| formula | space group | method | result |
|---|---|---|---|
| Pt$_{5}$Ni$_{3}$ | #166 | DFT (r2SCAN) | magnetic moment 0.5 Bohr magnetons per atom |
| Ag$_{2}$ZnBr$_{2}$I$_{2}$ | #1 | r2SCAN+SOC | harmonic mean of the directional hole effective masses 0.633 m_0 |